[r2SCAN+rVV10] Ce2Sm2C2I2Br3 (C2/m, #12): size of the spin moment μ_S per cerium atom with spin-orbit interaction, neglecting the 4f moments on samarium = 0.96 μB, net m_spin (with SOC, excl. Sm 4f) = 2.19 μB per formula unit